First-principles data

According to HSE06 hybrid DFT, the Mn-Al-Pb compound Mn2AlPb [I4mm, #107] (using the Mn2AlGe cell parameters) has a density of states within about 0.2 eV of the Fermi level of 0.252 states/eV per atom and a mean Fermi velocity of 3.772 10⁵ m/s. According to PET-OMAD-S (machine-learned potential), the Ag-Cu-Pt compound AgCu2Pt [P-6m2, #187] has a volume of 14 Å³ per atom. At the GGA-PBEsol level, ordered Mg0.5Hg0.5Te [Pmn21, #31] (pressure: 4 GPa) (remark: doubtful: two programs disagree under PBEsol; without LO-TO splitting) shows a top optical phonon of 291 cm⁻¹. According to TASK, BaSrCa2N8 [P2] has a computed band gap of 0.0 eV. According to GGA-PBEsol, As4 Se3 Te1 Ti4 [C2, #5] (remark: doubtful: it relaxed to a cell whose proportions differ from the given one's by over 8%) has a density of states within about 0.4 eV of the Fermi level of 0.215 states/eV per atom, a shear modulus (Hill average) of 75.57 GPa, a Young's modulus (Hill average) of 183.5 GPa, a highest zone-centre vibration of the computed cell of 318.9 cm⁻¹, an energy of mixing from TiAsTe and TiAsSe in the Immm structure of 13.10 meV/atom and a Poisson's ratio (Hill average) of 0.214. According to r²SCAN+rVV10, As1 Au1 C2 Ti4 [P-6m2, #187] has a density of states within about 0.2 eV of the Fermi level of 0.669 states/eV per atom. According to PET-MAD-S 1.6 (machine-learned potential), Fr2 Na6 Se1 Te3 [Fmm2, #42] has a shear modulus (Hill average) of 7.44 GPa, a Young's modulus (Hill average) of 19.24 GPa, a Poisson's ratio (Hill average) of 0.293, a longitudinal speed of sound in a polycrystal of 2.583 km/s, a transverse speed of sound in a polycrystal of 1.397 km/s and an elastic Debye temperature of 138.1 K. At the r2SCAN meta-GGA level, the Ta-Mo compound TaMo3 [P4/mmm, #123] shows a density of states within about 0.2 eV of the Fermi level of 0.473 states/eV per atom, a mean Fermi velocity of 6.993 10⁵ m/s, a shear modulus (Hill average) of 112.4 GPa, a Young's modulus (Hill average) of 294.3 GPa, an elastic constant C11 of 456.7 GPa and an elastic constant C12 of 159.3 GPa.